{"compound": "HfSc2Ru3", "space_group": "P4/mmm", "method": "PBEsol", "remark": "doubtful", "resistivity ρ at 300 K [μΩ cm]": 5.9}
{"compound": "MoCu2Al", "space_group": "P4mm", "method": "r²SCAN", "resistivity ρ at 300 K [μΩ cm]": 15.3}
{"compound": "Zn3Al5", "space_group": "R-3m", "method": "PBEsol", "resistivity ρ at 300 K [μΩ cm]": 4.9}
{"compound": "NbRuIrCu", "space_group": "Pmmm", "method": "r²SCAN", "resistivity ρ at 300 K [μΩ cm]": 25.9}
{"compound": "Au2InSn3", "space_group": "P-4m2", "method": "r²SCAN", "resistivity ρ at 300 K [μΩ cm]": 21.2}
{"compound": "Sr2Ag3Al", "space_group": "Cm", "system": "on the lattice of Sr2Zn3Al", "method": "PBEsol", "resistivity ρ at 300 K [μΩ cm]": 34.9}
{"compound": "HfIrGa5", "space_group": "P4/mmm", "method": "r²SCAN", "resistivity ρ at 300 K [μΩ cm]": 30.3}
{"compound": "MgSc2Sn", "space_group": "P4/mmm", "method": "r²SCAN", "resistivity ρ at 300 K [μΩ cm]": 26.5}
{"compound": "YNiAg", "space_group": "Cmcm", "method": "r²SCAN", "resistivity ρ at 300 K [μΩ cm]": 23.6}
{"compound": "Ti3TaAl4", "space_group": "C2/m", "method": "PBEsol", "resistivity ρ at 300 K [μΩ cm]": 23.2}
{"compound": "ZrV4W", "space_group": "F-43m", "method": "r²SCAN", "remark": "doubtful", "resistivity ρ at 300 K [μΩ cm]": 141.0}
{"compound": "Mo3Ni", "space_group": "Pm-3n", "method": "r²SCAN", "resistivity ρ at 300 K [μΩ cm]": 57.2}